DFT results

formula & symmetry & system & functional & remark & result \\
\hline
cyclo[CH(SiI)CHCHCHCH] on the Si termination of tetragonal MoSi2(112) & - & - & rev-vdW-DF2 & this method missed its lab check & reaction energy of formation from gaseous HI, SiH4, CH4 and H2 3.28 eV \\
bixbyite In2O3 & Ia-3 & Na migration by the interstitial mechanism, path: the lowest for long-range travel, charge +1 & DFT-PBEsol & a rival form or path lies close; not checked against measurements & lowest eigenvalue of the saddle-point elastic dipole tensor relative to the orientation-averaged ground state (positive for lattice expansion) -2.0 eV; intermediate principal value of the saddle-point elastic dipole tensor relative to the orientation-averaged ground state (positive = expansive) 7.5 eV; highest principal value of the activation elastic dipole tensor (saddle point minus orientation-averaged ground state, positive for expansion) 10.9 eV \\
Si(100)-(2×1) with one H on each dimer atom, with adsorbed AlMe2Cl & - & coverage 0.85 per nm², intact & RPBE-D3//r²SCAN+rVV10 & not checked against measurements & E(adsorbate/surface) − E(surface) − ½E([AlMe2Cl]2) 0.07 eV \\
initially bare W(110), after adsorbing 28.3 O per nm² & - & reaction 1/2 O2(g) → O(surface), 0.85 nm² cell & r²SCAN+rVV10 & this method missed its lab check; a rebuilt layer, which a real surface needn't reach & integral reaction energy at this coverage, averaged from zero coverage -3.51 eV; average ΔE of reaction over the coverage range from 21.2 per nm² to the present coverage -3.08 eV \\
2H-WSe2 & - & As replacing Se & r²SCAN+rVV10 & - & Q_Bader(As), q = -1 -0.47 e \\
silicon adatom on the C49 ZrSi2(001) face terminated by both silicon and zirconium & - & ideal cut & RPBE & the same calculation in r2SCAN missed its lab check on pure metals' adatoms; this ideal face wouldn't be stable in equilibrium & barrier height for migration along the [100] direction 0.47 eV; migration energy barrier E_m along [100] with respect to the path's lowest metastable configuration 0.15 eV \\
the reaction Hacac* → acac* + H* on Si-terminated IrSi(011) (axes b < a < c) & - & Hacac: acetylacetone (enol), acac: acetylacetonate & harmonic transition-state theory on RPBE//rev-vdW-DF2 & - & decadic logarithm of the forward rate coefficient in s⁻¹ at 200 °C 10.9; decadic logarithm of the forward rate coefficient in s⁻¹ at 300 °C 11.2; decadic logarithm of the forward rate coefficient in s⁻¹ at 400 °C 11.5; log10 of the reverse reaction rate per site in s⁻¹ at unit coverages and 300 °C 9.8; log10 of the reactive sticking coefficient at 300 °C -5.9 \\
electron-induced heterolytic cleavage of an isolated S2F10 molecule into SF5⁺ and SF5⁻ ions & - & parent molecule: disulfur decafluoride & PBE0-D3(BJ)//ωB97X-D3(BJ) & not checked against measurements & 0 K thermochemical limit for the reaction 7.26 eV \\
Ge & Fd-3m, #227 & in tension along [100], other stresses relaxed & RPBE & - & true stress in tension at 15% strain 10.5 GPa; true stress in tension at 17.5% strain 11.5 GPa; true stress in tension at 20% strain 12.4 GPa; true stress in tension at 22.5% strain 13.1 GPa; true stress in tension at 25% strain 13.4 GPa; true stress in tension at 27.5% strain 13.2 GPa \\
magnesium–mercury neutral-atom pair in isolation & - & lowest electronic state found, relative to the separate atoms & scalar-relativistic Hartree-Fock & not checked against measurements & energy relative to the separated atoms at R = 1.2 Å 54.84 eV; energy relative to the separated atoms at R = 1.3 Å 36.87 eV; energy relative to the separated atoms at R = 1.4 Å 25.32 eV; energy relative to the separated atoms at R = 1.5 Å 17.74 eV; energy relative to the separated atoms at R = 1.6 Å 12.66 eV; energy relative to the separated atoms at R = 1.8 Å 6.801 eV \\
the gas-phase ion-pair formation e⁻ + Si(CF3)4 → Si(CF3)3⁺ (rearranged) + CF3⁻ + e⁻ & - & - & ωB97M-V//ωB97X-D3(BJ) & not checked against measurements & 0 K thermochemical limit for the reaction 8.05 eV \\
amorphous oxide of Ga and Zn in the atomic ratio 5:1 & - & Ga atom (bonded to 5 O at 1.85 to 2.05 Å), defect-free, quenched sample 1 & LAK on r²SCAN geometries & such values missed their lab check; a learned potential made the glass & ⁷¹Ga quadrupolar coupling constant C_Q -9.9 MHz \\
In-Ga-Zn oxide (amorphous, 1:1:2 metal atomic ratio) & - & Zn atom (bonded to 4 O and 1 H; to 4 O without the defect; 2.20 Å from the defect) at interstitial H (charge -1; as H on metal; nearest metals In at 1.8 Å, In at 1.9 Å, Zn at 2.2 Å, Zn at 2.9 Å and Zn at 3.2 Å) & LAK on r²SCAN geometries & such values missed their lab check; a learned potential made the glass; usually not the lowest form at this charge; includes a lasting rearrangement of the glass & C_Q(⁶⁷Zn) -18.0 MHz \\
fluorinated β-phase Ga2O3(010) with 11.6 F per square nanometre & - & reaction Ga* + THF(g) → Ga(THF)* at a top Ga atom (originally bonded to 3 F and 2 O), 1.37 nm² cell & rev-vdW-DF2//r²SCAN+rVV10 & not checked against measurements; the surface is metastable, as it has a lower form & reaction energy of the ligand's uptake -1.58 eV \\
a single Mo adatom on Pt(100) & - & - & transition-state theory on RPBE with r²SCAN+rVV10's prefactor & the same calculation in r2SCAN+rVV10 missed its lab check on barriers; the adatom is metastable, as it's lower once it enters or rearranges the surface & hopping rate per path in the easiest direction at 25 °C 1.7e-16 s⁻¹; hopping rate per path in the easiest direction at 100 °C 9.1e-11 s⁻¹; hopping rate per path in the easiest direction at 250 °C 0.00030 s⁻¹; hopping rate per path in the easiest direction at 400 °C 1.3 s⁻¹ \\
α-cristobalite SiO2(101) with 4.9 Q³ silanols/nm² & - & Si atom (in C3H9O3Si; bonded to O and 2 C, and to O of the surface) of the adsorbed product of the step O-SiMe3* + O3 → O-SiMe2(OOOMe)* (earlier: SiMe3(NMe2) binds at O-H and loses NMe2 as HNMe2), coverage 0.61 per nm² & PBEsol ΔSCF on r²SCAN+rVV10 geometries & its lab check passed, but had no case like this; the product may have lower forms & Si 2p3/2 core-level binding energy (CLBE, from the surface's pre-adsorption vacuum level, aligned to one measured peak) 107.37 eV; ΔBE(Si 2p3/2) vs. the substrate peak -1.03 eV \\
wurtzite GaN & P63mc, #186 & Fe-vacancy pair (Fe(Ga)–V(N)), charge +1, spin 5/2, about Cs symmetry, nucleus: N with 1 Fe at 1.94 Å and 3 Ga at 1.95 to 1.96 Å, 1.94 Å from the atom with the most spin & PBEsol on HSE06 geometries & - & isotropic ¹⁴N hfcc 4.05 MHz; ¹⁴N anisotropic hyperfine constant b (A∥ = a + 2b) 0.77 MHz; ¹⁴N nuclear quadrupole coupling constant -0.55 MHz; spin density integrated over the atom's Voronoi cell 0.211 electrons \\
HfSi2 & Cmcm, #63 & vacancy-mediated Si self-diffusion jump, 3.4 Å jump with fractional vector 0, -0.2, -0.5, from the 4c Si site whose nearest neighbor is Si at 2.58 Å to the 4c Si site whose nearest neighbor is Si at 2.39 Å & DFT-r2SCAN & not checked against measurements & energy barrier E_b 1.86 eV; reverse barrier height E_b(reverse) 1.17 eV \\
aqueous reaction H2O2 + H16OSi10 (SMILES O[Si]12[SiH2][SiH]3[SiH2][SiH]([SiH2][SiH]([SiH2]3)[SiH2]1)[SiH2]2) → H2O + H16O2Si10 (SMILES O[Si]12O[SiH2][SiH]3[SiH2][SiH]([SiH2][SiH]([SiH2]3)[SiH2]1)[SiH2]2) & - & undissociated molecules at 1 mol/L in pure water, no explicit solvent & r²SCAN-D4/SMD//B3LYP-D4 & checked against only a few measurements & G(products) − G(reactants) at 25 °C -487.7 kJ/mol \\
amorphous InGaZnO4 (cooled at 270 K/ps) & - & Ga atom (bonded to 4 O; 3.58 Å from the defect) at an O vacancy holding one H (charge +1; as H on metal; the missing O was bonded to 1 In, 1 Ga and 1 Zn; nearest metals Ga at 2.0 Å, In at 2.1 Å, Zn at 2.7 Å, In at 3.1 Å and Ga at 3.4 Å) & DFT-r2SCAN & not checked against measurements; a learned potential made the glass; without the cell's charged background, about 0.2 eV higher per unit of positive charge; with the core hole its sign may differ & initial-state ΔBE(Ga 1s) vs. the Ga mean in the defect-free film 0.04 eV; initial-state Ga 1s core-level binding energy shift relative to the same atom in the defect-free structure 0.02 eV \\
ring-C6 adsorbed on Co/Si-terminated CoSi(100) & - & ring-C6: a ring of bare carbon atoms & optB88-vdW//rev-vdW-DF2 & the same calculation in rev-vdW-DF2 missed its lab check; the surface itself rearranges & E_f (vs. CH4(g), H2(g)) 12.48 eV \\
monoclinic ZrO2 & P21/c, #14 & N replacing O, charge +2, spin 1/2, on the O site with 3 Zr at a mean 2.09 Å, about C1 symmetry, nucleus: Zr with 7 O at 2.07 to 2.30 Å, 3.13 Å from the atom with the most spin & PBEsol on HSE06 geometries & - & quadrupolar coupling constant of ⁹¹Zr -43.6 MHz; spin density integrated over the atom's Voronoi cell 0.009 electrons \\
Ir(EtCp)(cod) adsorbed on Ir(111) precovered with 0.6 (EtCp) per nm² & - & 1.61 nm² cell, cod: 1,5-cyclooctadiene & RPBE//rev-vdW-DF2 & the same calculation in rev-vdW-DF2 missed its lab check on clean surfaces; it binds differently on the clean surface & coverage-induced change in adsorption energy from the clean surface (positive if weaker) 0.45 eV \\
SiO2 on 4H-SiC(11-20) & - & Si atom (bonded to 3 O at 1.62 to 1.64 Å and 1 C at 1.80 Å; bonded to the added C; 2.7 Å into the amorphous SiO2 from the interface) at interstitial C (charge -1; spin moment 1 μB; 4.5 Å into the amorphous SiO2 from the interface) in a stack & PBEsol ΔSCF on HSE06 geometries & atoms' shifts narrowly missed their lab check; one small model of the interface; the frozen core made Si's shifts 12% too large in test molecules; includes this model's interface dipole & Si 2p initial-state shift with respect to the average binding energy in the interior of the 4H-SiC without the defect -0.48 eV; screening contribution to the Si 2p binding-energy shift, referenced to the average peak position inside the 4H-SiC without the defect 1.12 eV \\
α-Al2O3 & - & P replacing O, charge +5, P relaxed off the site, like an interstitial beside a vacancy, no free-carrier scattering, averaged over directions & HSE06 (partly with r²SCAN force constants) + T-matrix and Boltzmann transport & the same calculation in r2SCAN missed its lab check on dopants that give free carriers; the defect's scattering is probably a little low & lattice thermal conductivity (LTC) with 1 × 10^17 defects/cm^3 at room temperature 37.3 W/mK; phonon heat conductivity for 1 × 10¹⁸ defects per cubic centimetre at room temperature 37.0 W/mK; phononic thermal conductivity at room temperature with 1 × 10¹⁹ defects per cubic centimetre 34.3 W/mK; lattice thermal conductivity κ_L (300 K, 1e20 defects/cm³) 22.7 W/mK; phonon thermal conductivity at room temperature and a defect density of 1 × 10²¹ cm⁻³ 10.1 W/mK \\
gas-phase oxidative addition Ru(cymene) + SiH2Cl2 → Ru(SiH2Cl)(cymene)Cl & - & cymene: p-cymene & collision theory for hard spheres 5 Å across & not checked against measurements; no saddle was found, and the real rate may be far lower; needs a change of spin, so may be far slower; may be far slower at low pressure & common logarithm of an upper bound on the second-order rate constant in cm³/molecule/s (100 °C, triplet reaction path, infinite-pressure limit) -9.6; common logarithm of an upper bound on the second-order rate constant in cm³/molecule/s (200 °C, triplet reaction path, infinite-pressure limit) -9.5; common logarithm of an upper bound on the second-order rate constant in cm³/molecule/s (300 °C, triplet reaction path, infinite-pressure limit) -9.5; common logarithm of an upper bound on the second-order rate constant in cm³/molecule/s (400 °C, triplet reaction path, infinite-pressure limit) -9.5 \\
the reaction CH3C(CH3)NC(CH3)NC(CH2)CH2* → CH3C(CH2)NC(CH3)NC(CH2)CH2* + H* on Cu(111) & - & - & r²SCAN+rVV10//rev-vdW-DF2 & not checked against measurements & reaction energy relative to isolated adsorbed species, without coadsorbate interactions -0.19 eV \\
monoclinic HfO2 & P21/c & Ru on Hf's site, charge 0, spin 1, about C1 symmetry, nucleus: Ru with 6 O at 1.92 to 2.19 Å, part of the defect and with the most spin & DFT-HSE06 & not checked against measurements & ¹⁰¹Ru NQCC (eQV_zz/h) -234 MHz; nuclear quadrupole coupling asymmetry η 0.56 \\
gaseous Fe(C2H4)(CO)3 & - & name: tricarbonyl(ethylene)iron & binary-encounter-Bethe (BEB) theory on Hartree-Fock orbitals with an ωB97M-V threshold & not checked against measurements; Hartree-Fock's electronic state may differ from DFT's; a ground state's spin is unsure & total electron-impact ionization cross section at 50 eV 13.4 Å²; total electron-impact ionization cross section at 70 eV 14.9 Å²; total electron-impact ionization cross section at 100 eV 15.3 Å²; total electron-impact ionization cross section at 200 eV 13.2 Å²; total electron-impact ionization cross section at 500 eV 8.35 Å²; total electron-impact ionization cross section at 1000 eV 5.23 Å² \\
Al-for-Ru substitution in amorphous Ru70Ta30 & - & mean over sites & DFT-r2SCAN & not checked against measurements; a learned potential made the glass & substitutional energy with respect to bulk aluminum and bulk ruthenium -0.85 eV \\
8-formula-unit anatase TiO2 cell containing 2 substitutional In_Ti and 2 interstitial Li_i & - & lowest arrangement found, stress-free, space group P1, the ideal anatase cell's axes a ≤ b, single domain at 0 K and fixed strain & DFT-PBEsol & the same calculation in r2SCAN+rVV10 missed its lab check & static relative permittivity ε_r (lowest principal value) 17.3; median eigenvalue of the static permittivity tensor ε_s 27.1; maximum principal static relative permittivity 39.2 \\
Mo & Im-3m, #229 & unsupported 0.73-nm-thick nanosheet with (111) faces, made, 8 atomic layers & PBEsol on rescaled r²SCAN geometries & not checked against measurements & energy per atom relative to the bulk crystal at 0 K 0.918 eV/atom; excess energy normalized by the nominal surface area at 0 K 3.47 J/m2 \\